With DFT (PBEsol), we obtain for the (11-20) surface plane of AlCu7 [R-3m] (5.2 Å film) an E_vac − E_F of 4.4 eV.
With optB88-vdW, we obtain for the (110) surface of Ti3Se4 [C2/m] (6.7 Å film) an E_vac − E_F of 4.9 eV.
With HSE06 hybrid DFT, we obtain for the (110) surface plane of WTi2 [I4/mmm] (6.8 Å film) an E_vac − E_F of 4.7 eV.
With DFT-LDA, we obtain for the (10-10) surface plane of Sc8Te [P-62m] (21.7 Å film) an E_vac − E_F of 2.7 eV.
With r2SCAN meta-GGA, we obtain for the (001) surface plane of Al2CoRu2 [I4/mmm] (14.0 Å film) an E_vac − E_F of 3.3 eV.
Calculations on an isolated sheet of TaZr3Te8 [R-3m] (1 layer) with rVV10 (remark: doubtful) yield an E_vac − E_F of 4.8 eV.
Calculations on a Cl atom occupying a S lattice site in a sheet of Ga2Mg2S2Se3 (12.5% Cl) with HSE06 hybrid DFT (remark: doubtful: the k-mesh, or the interpolation on it, may be too coarse) yield an E_vac − E_F of 3.7 eV.
Calculations on the (110) surface of Zr2Ni2GeSb [I-42d] (4.2 Å film) with HISS yield an E_vac − E_F of 3.8 eV.
With DFT (PBEsol), we obtain for the (110) surface of Ta4WMn5 [P4/mmm] (8.5 Å film) an E_vac − E_F of 4.7 eV.
With r2SCAN meta-GGA, we obtain for the (10-10) surface plane of OsZrAs [P-62m] (22.7 Å film) an E_vac − E_F of 3.8 eV.
Calculations on the (11-20) surface plane of Nb4GeC2Sb [P-6m2] (6.5 Å film) with r²SCAN+SOC yield an E_vac − E_F of 4.1 eV.
With r2SCAN meta-GGA, we obtain for the (100) surface plane of SnZrHf [P4/nmm] (8.2 Å film) an E_vac − E_F of 4.0 eV.